DFT results

When Ag (silver) [C2/m] is calculated with WC, the electronic DOS in a window of about ±0.2 eV centered on the Fermi energy is 0.274 states/eV per atom and the ⟨vF⟩ is 13.87 10⁵ m/s. We ran DFT (LDA) on SnReSe4 [P-3m1] (at 1.5 GPa) and found that its electronic DOS in a window of about ±0.2 eV centered on the Fermi energy is 0.509 states/eV per atom, its spin polarization around the Fermi energy is 39.12 % and its maximum spin magnetic moment on a single atom is 0.805 μB.